When the reaction of BI(CH3)2 with HI to form BI2CH3 and CH4 in the gas phase is calculated with ωB97X-D3(BJ), the reaction entropy at 298 K and 1 bar is -7.6 J/(mol K) and the zero-point contribution to the reaction enthalpy is 8.3 kJ/mol.

We ran HSE06 on r2SCAN+rVV10 geometries on an antiparallel bilayer of CdI2-type CaBr2 in AbC AcB stacking (sites lettered from the bottom, anions in capitals) (remark: not checked against measurements) and found that its theoretical band gap is 6.12 eV.